Computed values

LaY3Cu4 (space group P4/mmm) was studied in r2SCAN, where its ε″ (interband, 0.5 eV) equals 50, its ε″ (interband, 0.75 eV) equals 39, its ε″ (interband, 1 eV) equals 32, its ε″ (interband, 1.25 eV) equals 20, its ε″ (interband, 1.5 eV) equals 11 and its ε″ (interband, 2 eV) equals 8.1.
Within r2SCAN, LiTaIr2 (space group Fm-3m) is found to have an ε″ (interband, 0.5 eV) of 60, an ε″ (interband, 0.75 eV) of 54, an ε″ (interband, 1 eV) of 55, an ε″ (interband, 1.25 eV) of 53, an ε″ (interband, 1.5 eV) of 47 and an ε″ (interband, 2 eV) of 22.
SrPdAl9 (space group P63/mmc) was studied in r2SCAN, where its ε″ (interband, 3 eV) equals 18 and its ε″ (interband, 5 eV) equals 3.4.
HfNbB2 (space group Amm2) was studied in r2SCAN, where its ε″ (interband, 0.5 eV) equals 11, its ε″ (interband, 0.75 eV) equals 13, its ε″ (interband, 1 eV) equals 13, its ε″ (interband, 1.25 eV) equals 15, its ε″ (interband, 1.5 eV) equals 19 and its ε″ (interband, 2 eV) equals 18.
Within r2SCAN, TiV5Ga2 (space group P-4m2) is found to have an ε″ (interband, 0.5 eV) of 74, an ε″ (interband, 0.75 eV) of 57, an ε″ (interband, 1 eV) of 43, an ε″ (interband, 1.25 eV) of 33, an ε″ (interband, 1.5 eV) of 28 and an ε″ (interband, 2 eV) of 26.
LaY2Cu (space group P4mm) was studied in r2SCAN, where its ε″ (interband, 0.5 eV) equals 53, its ε″ (interband, 0.75 eV) equals 48, its ε″ (interband, 1 eV) equals 43, its ε″ (interband, 1.25 eV) equals 30, its ε″ (interband, 1.5 eV) equals 22 and its ε″ (interband, 2 eV) equals 14.
Within r²SCAN+rVV10, Sn2Bi2Po5 (space group P-3m1) is found to have an ε″ (interband, 3 eV) of 7.1 and an ε″ (interband, 5 eV) of 1.5.
CuZn2Al (space group Pmmn) was studied in r2SCAN, where its ε″ (interband, 0.5 eV) equals 51, its ε″ (interband, 0.75 eV) equals 43, its ε″ (interband, 1 eV) equals 16, its ε″ (interband, 1.25 eV) equals 13, its ε″ (interband, 1.5 eV) equals 27 and its ε″ (interband, 2 eV) equals 45.
Sc4Ga5Si2 (space group P2/m) was studied in r2SCAN, where its ε″ (interband, 3 eV) equals 15 and its ε″ (interband, 5 eV) equals 10.
Within r²SCAN+rVV10, La3SeS2 (space group Immm) is found to have an ε″ (interband, 0.5 eV) of 15, an ε″ (interband, 0.75 eV) of 6.6, an ε″ (interband, 1 eV) of 3.5, an ε″ (interband, 1.25 eV) of 2.2, an ε″ (interband, 1.5 eV) of 2.0 and an ε″ (interband, 2 eV) of 1.7.
Within r2SCAN, Dy2Ni12P7 (space group P-6) is found to have an ε″ (interband, 0.5 eV) of 92, an ε″ (interband, 0.75 eV) of 48, an ε″ (interband, 1 eV) of 41, an ε″ (interband, 1.25 eV) of 29, an ε″ (interband, 1.5 eV) of 20 and an ε″ (interband, 2 eV) of 14.
Sc6Ni16Al7 (space group Fm-3m) was studied in r2SCAN, where its ε″ (interband, 3 eV) equals 12 and its ε″ (interband, 5 eV) equals 6.6.
Within r²SCAN+rVV10, Rb3Ag2PbCl9 (space group P-3m1) is found to have an ε″ (interband, 0.5 eV) of 13, an ε″ (interband, 0.75 eV) of 8.3, an ε″ (interband, 1 eV) of 5.8, an ε″ (interband, 1.25 eV) of 2.4, an ε″ (interband, 1.5 eV) of 2.8 and an ε″ (interband, 2 eV) of 1.2.
Ag3Zn2 (space group C2/m) was studied in r2SCAN, where its ε″ (interband, 0.5 eV) equals 32, its ε″ (interband, 0.75 eV) equals 28, its ε″ (interband, 1 eV) equals 23, its ε″ (interband, 1.25 eV) equals 17, its ε″ (interband, 1.5 eV) equals 8.1 and its ε″ (interband, 2 eV) equals 4.7.
Within r2SCAN, Sr2AgIn8 (space group P4/mmm) is found to have an ε″ (interband, 0.5 eV) of 99, an ε″ (interband, 0.75 eV) of 79, an ε″ (interband, 1 eV) of 47, an ε″ (interband, 1.25 eV) of 48, an ε″ (interband, 1.5 eV) of 34 and an ε″ (interband, 2 eV) of 16.
Within r2SCAN, TiAlB4 (space group Immm) is found to have an ε″ (interband, 3 eV) of 15 and an ε″ (interband, 5 eV) of 11.
VCrCoIr (space group Pmmm) was studied in r2SCAN, where its ε″ (interband, 3 eV) equals 27 and its ε″ (interband, 5 eV) equals 8.1.
SmYbSe3 (space group Cmcm) was studied in r²SCAN+rVV10, where its ε″ (interband, 3 eV) equals 2.2 and its ε″ (interband, 5 eV) equals 10.
Sr2Ca6RhAg (space group Fm-3m) was studied in r2SCAN, where its ε″ (interband, 0.5 eV) equals 38, its ε″ (interband, 0.75 eV) equals 28, its ε″ (interband, 1 eV) equals 28, its ε″ (interband, 1.25 eV) equals 22, its ε″ (interband, 1.5 eV) equals 12 and its ε″ (interband, 2 eV) equals 7.4.
Within r2SCAN, CaNiSiN (space group P4/nmm) is found to have an ε″ (interband, 3 eV) of 6.4 and an ε″ (interband, 5 eV) of 6.2.
BaSrCa2Ni (space group P4/mmm) was studied in r2SCAN, where its ε″ (interband, 0.5 eV) equals 34, its ε″ (interband, 0.75 eV) equals 28, its ε″ (interband, 1 eV) equals 21, its ε″ (interband, 1.25 eV) equals 21, its ε″ (interband, 1.5 eV) equals 15 and its ε″ (interband, 2 eV) equals 8.9.
Within r2SCAN, HfRu4Sn3 (space group I4/mmm) is found to have an ε″ (interband, 0.5 eV) of 33, an ε″ (interband, 0.75 eV) of 26, an ε″ (interband, 1 eV) of 17, an ε″ (interband, 1.25 eV) of 14, an ε″ (interband, 1.5 eV) of 15 and an ε″ (interband, 2 eV) of 18.
Within r2SCAN, La2Mg3Ag2 (space group C2/m) is found to have an ε″ (interband, 3 eV) of 6.7 and an ε″ (interband, 5 eV) of 4.4.
Within r2SCAN, Ba3YZn4 (space group P4/mmm) is found to have an ε″ (interband, 0.5 eV) of 69, an ε″ (interband, 0.75 eV) of 55, an ε″ (interband, 1 eV) of 25, an ε″ (interband, 1.25 eV) of 18, an ε″ (interband, 1.5 eV) of 14 and an ε″ (interband, 2 eV) of 11.